First-principles data

Crystal & Symmetry & System & Functional & Remark & Electron effective mass [electron masses] \\
\hline
ordered Zn$_{0.5}$Cd$_{0.5}$SiO$_{3}$ & Cm, No. 8 & - & PBEsol & - & 0.31 \\
ordered PbS$_{0.8}$Se$_{0.2}$ & Immm, No. 71 & - & PBE & doubtful & 0.15 \\
InTe & R3m, No. 160 & freestanding sheet, 2-layer-thick film & PBEsol+D3(BJ) & - & 0.12 \\
Sb2S2Te & Cm & - & LDA & - & 0.17 \\
Ta$_{2}$AsPO$_{10}$ & C2, No. 5 & - & PBEsol & - & 0.89 \\
ordered Al$_{0.625}$Ga$_{0.375}$P$_{0.875}$Sb$_{0.125}$ & Cm, No. 8 & - & PBE & doubtful & 0.38 \\
ordered Ga$_{0.25}$Al$_{0.75}$Sb$_{0.25}$As$_{0.75}$ & Pm, No. 6 & - & PBEsol & doubtful: the gap is so narrow that the bands may be inverted & 0.08 \\
ordered Hf$_{0.25}$Zr$_{0.75}$Se$_{2}$ & P$\bar{3}$m1, No. 164 & freestanding sheet, 2-layer-thick film & PBE+D3(BJ) & - & 0.33 \\
ordered GeSe$_{0.25}$S$_{0.75}$ & Pm, No. 6 & - & rev-vdW-DF2 & - & 0.26 \\
ZrSiN2O & Cc & - & PBE & - & 2.19 \\
In2Al8P5Sb2As3 & Cm & - & PBEsol & - & 0.34 \\
WMoSeTe3 & C2/m & - & rev-vdW-DF2 & doubtful & 0.55 \\
ordered HfSi$_{0.5}$Ge$_{0.5}$O$_{4}$ & P$\bar{1}$, No. 2 & - & r2SCAN & - & 0.81 \\
ordered Na$_{0.5}$Li$_{1.5}$CO$_{3}$ & C2/m, No. 12 & - & PBE & - & 0.81 \\
ordered AlP$_{0.5}$As$_{0.25}$Sb$_{0.25}$ & Cm, No. 8 & - & PBE+D4 & doubtful & 0.34 \\
Ag$_{2}$MgC$_{2}$O$_{6}$ & P$\bar{1}$, No. 2 & - & PBEsol & - & 0.59 \\